DFT results

| Crystal | Space group | Method | Result |
|---|---|---|---|
| CaPbSn<sub>2</sub>S<sub>4</sub> | P2/m, #10 | r²SCAN+rVV10 shifted to the HSE06 gap | long-wavelength refractive index 3.73; ion-clamped dielectric constant 13.9; refractive index at a wavelength of 589 nm 4.17; Δn (long-wavelength limit) 0.123; Δn at 589 nm 0.133; threshold energy for direct absorption of 1 per micrometer 0.58 eV |
| UPdIn | P-62m, #189 | r2SCAN | elastic shear modulus 32.7 GPa; elastic modulus 87.8 GPa; Poisson's ratio σ 0.34; mass per unit volume 11.3 g cm⁻³; inverse volume compressibility 89.1 GPa; elastic anisotropy index Aᵁ 1.7 |
| MgAg<sub>2</sub> | Cmcm, #63 | r2SCAN | D(E<sub>F</sub>) 0.29 per eV per atom |
| CuMg<sub>2</sub>InSe<sub>4</sub> | Cm, #8 | r²SCAN+rVV10 | elastic shear modulus 18.2 GPa; elastic modulus 49.3 GPa; Poisson's ratio σ 0.35; mass per unit volume 4.48 g cm⁻³; inverse volume compressibility 55.2 GPa; elastic anisotropy index Aᵁ 0.17 |
| Li<sub>4</sub>SeO<sub>5</sub> | C2/c, #15 | r2SCAN | principal EFG component V<sub>zz</sub> at the Se site -2.69 ×10²¹ V/m²; EFG asymmetry (Se) 0.37 |
| GaSiS3 | P-31m | r²SCAN+rVV10 | m<sub>h</sub> (∥ ab) 2.6 m0; hole effective mass along the c axis 0.77 m0 |
| Ba<sub>3</sub>PbSn<sub>2</sub>O<sub>9</sub> | P-3m1, #164 | HSE06 | calculated smallest valence-to-conduction band separation at the same k-point 1.55 eV; calculated band gap in the presence of spin-orbit coupling 1.35 eV; calculated minimum direct band gap with spin-orbit coupling 1.54 eV |
| Sr<sub>2</sub>Ag<sub>4</sub>AuZn<sub>3</sub> | P-4m2, #115 | r2SCAN | 400–700 nm absorption cross section per volume of a sphere in water in the small-particle limit 24 μm²/μm³; 700–1350 nm absorption cross section per volume of a sphere in water in the small-particle limit 3.6 μm²/μm³ |
| V2RuGa | Immm | r2SCAN | fractional change in magnetic moment per fractional change in volume 12.4; inverse volume compressibility 168 GPa |
| CsRb<sub>2</sub>Pa<sub>3</sub>S<sub>8</sub> | Cm, #8 | HSE06 | maximum magnitude of the atomic-sphere moment μ(Pa) 0.91 Bohr magnetons |
| Ta4InC2S | P-6m2 | r2SCAN | D(E<sub>F</sub>) 0.32 per eV per atom |
| CaInSn<sub>2</sub>Te<sub>4</sub> | P2/m, #10 | r²SCAN+rVV10 | ΔH<sub>f</sub> -0.7 eV/atom |
| CsNaTcO<sub>4</sub> | I-4, #82 | r²SCAN+rVV10 shifted to the HSE06 gap | long-wavelength refractive index 1.69; ion-clamped dielectric constant 2.85; refractive index at a wavelength of 589 nm 1.95; Δn (long-wavelength limit) 0.062; Δn at 589 nm 0.290; threshold energy for direct absorption of 1 per micrometer 2.10 eV |
| Y<sub>2</sub>Zn<sub>5</sub>Al | Cmcm, #63 | r2SCAN | ΔH<sub>f</sub> -0.4 eV/atom |
| Ni<sub>6</sub>ZnAl<sub>8</sub> | R-3, #148 | r2SCAN | unscreened Drude plasma frequency ħω_p 5.09 eV; minimum unscreened ħω_p over polarizations 4.37 eV; lowest plasmon excitation energy 17.11 eV; percentage of solar radiation absorbed by an opaque slab 44 %; visible light transmission (VLT) through a 10 nm film 32 %; width of the hyperbolic region 0.00 eV |
| Sc<sub>5</sub>Rh<sub>4</sub>Pt | P4/mmm, #123 | r2SCAN | unscreened Drude plasma frequency ħω_p 4.48 eV; minimum unscreened ħω_p over polarizations 4.03 eV; lowest plasmon excitation energy 11.30 eV; quasi-static Q<sub>LSPR</sub> (−ε<sub>1</sub>/ε<sub>2</sub>) at 633 nm 0.62; percentage of solar radiation absorbed by an opaque slab 40 %; visible light transmission (VLT) through a 10 nm film 48 % |
| LiPr<sub>2</sub>AgO<sub>2</sub>Se<sub>2</sub> | P-4m2, #115 | r2SCAN | electron effective mass 0.33 m0 |
| CeGe3Pd5 | Pnma | r2SCAN | site-resolved magnetic moment (Ce) 0.97 Bohr magnetons |
| Cs<sub>2</sub>CuScCl<sub>6</sub> | Fm-3m, #225 | r²SCAN+rVV10 | mean Bader charge on cesium atoms 0.87 e; mean Bader charge on copper atoms 0.75 e; mean Bader charge on scandium atoms 1.99 e; mean Bader charge on chlorine atoms -0.74 e |
| W<sub>2</sub>Rh<sub>5</sub>Pt | Amm2, #38 | r2SCAN | incompressibility 311 GPa |
| Ca5MgSe6 | C2/m | r²SCAN+rVV10 | nearest-neighbour bond length d(Mg–Se) 2.82 angstrom; nearest-neighbour bond length d(Ca–Se) 2.91 angstrom |
| La<sub>3</sub>Pt<sub>2</sub>Ga<sub>3</sub> | P-62m, #189 | r2SCAN | distance between nearest gallium atoms 2.89 angstrom; nearest-neighbour bond length d(Pt–Ga) 2.99 angstrom; nearest-neighbour bond length d(La–Pt) 3.02 angstrom |
| ordered Li<sub>2</sub>Te<sub>0.5</sub>S<sub>0.5</sub> | P4/mmm, #123 | r2SCAN | principal EFG component V<sub>zz</sub> at the Li site -0.043 ×10²¹ V/m²; EFG asymmetry (Li) 0.73; absolute value of the nuclear quadrupole coupling constant of lithium 0.041 MHz; maximum lithium nuclear quadrupole resonance (NQR) frequency 0.022 MHz; principal EFG component V<sub>zz</sub> at the Te site 9.21 ×10²¹ V/m²; EFG asymmetry (Te) 0.00 |
| Li10Zn4O9 | P42/nmc | r2SCAN | V/N 9 Å3/atom |